Computed values

[r²SCAN+rVV10] substrate-free HfO2 film with a thickness of 6 cation layers, cut parallel to the (111) plane of the polar Pca21 crystal, Ps ∥ c, OH⁻-covered positive face and H⁺-covered negative face (1 each), 2 Y on Hf and 1 V_O per 45 Å² cell, dopants in the middle layers (remark: not checked against measurements): mean effective coordination number of Y = 7.75, mean bond length of Y = 2.346 Å, mean Bader charge of Y = 2.26 e, shortest distance from Y to Y = 3.54 Å, shortest distance from Y to O vacancy = 3.40 Å, mean change in the bond vectors far from the dopants = 0.12 Å
[r²SCAN+rVV10] t-ZrO2 (101) slab in vacuum (P42/nmc, 6 cation layers), orientation indexed to a 3.6 × 3.6 × 5.2 Å cell, clean slab, 1 substitutional Y at Zr sites with 1 interstitial H in each 45 Å² lateral cell, dopants in cation layer 1 from the surface (remark: not checked against measurements): mean effective coordination number of Y = 6.5, mean bond length of Y = 2.306 Å, mean Bader charge of Y = 2.27 e, shortest distance from Y to H = 3.19 Å, mean change in the bond vectors far from the dopants = 0.01 Å